DFT results

Task: estimate the SOGGA result for Hf₅Te (C2/m).
Answer: formation energy per atom -0.18 eV/atom

Q: What does GGA-PBEsol give for Ta4C2PS (P-6m2)?
A: The formation energy per atom is -0.83 eV/atom.

Q: What does optB86b-vdW give for Na₂AcLuSe₄ (P2/m)?
A: The formation energy per atom is -1.69 eV/atom.

Task: estimate the MS0 result for Ag₃PS₄ (I4̄2m).
Answer: formation energy per atom -0.17 eV/atom